When CrPd$_{12}$Zn$_{3}$ (space group P4/mmm, tetragonal) is calculated with r2SCAN meta-GGA, the nearest neighbours (Cr–Pd) is 2.73 Å, the nearest neighbours (Pd–Pd) is 2.73 Å and the nearest neighbours (Pd–Zn) is 2.73 Å. We ran r2SCAN meta-GGA on Y$_{2}$MgPd$_{2}$ (space group Immm, orthorhombic) and found that its absorption of a small sphere in water (400 to 700 nm) is 28 μm²/μm³ and its absorption of a small sphere in water (700 to 1350 nm) is 5.7 μm²/μm³. When Sc$_{4}$Ru$_{3}$Rh (space group I4/mmm, tetragonal) is calculated with r2SCAN meta-GGA, the reflectance (450 nm) is 39 %, the reflectance (550 nm) is 41 %, the reflectance (633 nm) is 36 % and the reflectance (650 nm) is 36 %. When Ba2PtGaN (space group P21/m) is calculated with r2SCAN+rVV10, the permittivity at 633 nm (ε1) is 10 and the permittivity at 633 nm (ε2) is 5.0. We ran r2SCAN+rVV10 on Rb$_{3}$Ca$_{2}$Br$_{7}$ (space group I4/mmm, tetragonal) and found that its formation energy is -2.15 eV per atom. We ran HSE06 hybrid DFT on Ca$_{2}$ScPuN$_{4}$ (space group P2/m, monoclinic) and found that its calculated least direct gap is 1.82 eV. When Mg2Pd2Au (space group Cmc21) is calculated with r2SCAN meta-GGA, the electrons per atom (filled shells, Pd 4d) is 9.6, the band centre from the Fermi level (filled shells, Pd 4d) is -2.83 eV, the electrons per atom (filled shells, Au 5d) is 9.8 and the band centre from the Fermi level (filled shells, Au 5d) is -4.98 eV. When SrCu2BSe4 (space group I-42m) is calculated with r2SCAN meta-GGA, the formation energy is -0.72 eV per atom. When HfZrS4 (space group C2/m) is calculated with r2SCAN+rVV10, the calculated least direct gap with spin-orbit coupling is 1.31 eV. We ran r2SCAN meta-GGA on Pd$_{8}$Bi$_{2}$S (space group Immm, orthorhombic) and found that its interband ε2 (0.5 eV) is 57, its interband ε2 (0.75 eV) is 38, its interband ε2 (1 eV) is 38, its interband ε2 (1.25 eV) is 33, its interband ε2 (1.5 eV) is 33 and its interband ε2 (2 eV) is 20. When KCe(CO$_{3}$)(PO$_{4}$) (space group P2$_{1}$, monoclinic) is calculated with r2SCAN meta-GGA, the mean Bader charge (K) is 0.90 e, the mean Bader charge (Ce) is 2.51 e, the mean Bader charge (C) is 2.35 e, the mean Bader charge (P) is 3.88 e and the mean Bader charge (O) is -1.38 e. We ran r2SCAN + SOC on Na$_{4}$HgSb$_{2}$ (space group R$\bar{3}$m, rhombohedral) and found that its valence spin splitting is 0.00 meV, its valence spin splitting coefficient α is 0.00 eV Å, its conduction spin splitting is 0.00 meV and its conduction spin splitting coefficient α is 0.00 eV Å. We ran r2SCAN meta-GGA on MgPt$_{2}$ (space group Cmcm, orthorhombic) and found that its electrons per atom (filled shells, Pt 5d) is 9.2 and its band centre from the Fermi level (filled shells, Pt 5d) is -3.20 eV. We ran r2SCAN+rVV10 shifted to the HSE06 gap on Ba$_{2}$InSbSe$_{5}$ (space group Cmc2$_{1}$, orthorhombic) and found that its calculated onset above band gap is 0.73 eV, its onset of direct absorption at 10 per μm is 2.63 eV, its direct absorption at 589 nm is 0.48 per μm and its efficiency of an ideal solar cell 0.5 μm thick by direct absorption is 12.3 %. When Y2NiIr2 (space group Immm) is calculated with r2SCAN meta-GGA (remark: metallic, and in good metals electrons carry most of the heat), the bulk over shear modulus is 3.44, the longitudinal sound speed is 4.32 km/s, the transverse sound speed is 1.98 km/s, the mean sound speed is 2.23 km/s, the Debye temperature is 248 K and the minimum lattice thermal conductivity is 0.64 W/(m K). We ran r2SCAN meta-GGA on La$_{3}$Mg$_{2}$Ag$_{4}$ (space group C2/m, monoclinic) and found that its formation energy is -0.25 eV per atom. When Rh$_{4}$CuAl$_{3}$ (space group R$\bar{3}$m, rhombohedral) is calculated with r2SCAN meta-GGA, the interband ε2 (0.5 eV) is 27, the interband ε2 (0.75 eV) is 24, the interband ε2 (1 eV) is 24, the interband ε2 (1.25 eV) is 25, the interband ε2 (1.5 eV) is 22 and the interband ε2 (2 eV) is 16. When Rb$_{2}$NpI$_{4}$Cl$_{2}$ (space group C2/m, monoclinic) is calculated with r2SCAN+U, the field gradient Vzz (Rb) is -1.12 ×10²¹ V/m², the field gradient's asymmetry (Rb) is 0.62, the quadrupole coupling size (Rb) is 3.63 MHz, the highest NQR line (Rb) is 1.93 MHz, the field gradient Vzz (I) is 17.4 ×10²¹ V/m² and the field gradient's asymmetry (I) is 0.45. When Na$_{2}$LiSb (space group P6$_{3}$/mmc, hexagonal) is calculated with r2SCAN+rVV10, the electron mass (in the ab plane) is 0.23 m_e and the electron mass (along c) is 0.15 m_e. When TlCuZrTe$_{2}$Se (space group Cmcm, orthorhombic) is calculated with HSE06 hybrid DFT, the calculated band gap is 0.41 eV. When BaMgAgAs$_{2}$ (space group I$\bar{4}$m2, tetragonal) is calculated with r2SCAN meta-GGA, the resistivity times mean free path along worst axis is 27.8 ×10⁻¹⁶ Ω m². When Cs$_{3}$Ba$_{2}$CeO$_{6}$ (space group C2/m, monoclinic) is calculated with r2SCAN meta-GGA, the field gradient Vzz (Ba) is 21.4 ×10²¹ V/m², the field gradient's asymmetry (Ba) is 0.03, the quadrupole coupling size (Ba) is 122 MHz and the highest NQR line (Ba) is 61.0 MHz. We ran r2SCAN meta-GGA on ordered Hf$_{0.25}$Ti$_{0.75}$Ga (space group Pmma, orthorhombic) and found that its nearest neighbours (Ga–Ga) is 2.76 Å, its nearest neighbours (Ti–Ga) is 2.76 Å and its nearest neighbours (Hf–Ti) is 2.86 Å. We ran r2SCAN meta-GGA on ZrTi$_{3}$In$_{2}$N$_{2}$ (space group P3m1, trigonal) and found that its colour CIELAB (L*) is 78, its colour CIELAB (a*) is 0.00, its colour CIELAB (b*) is 4 and its colour CIELAB (C*) is 4.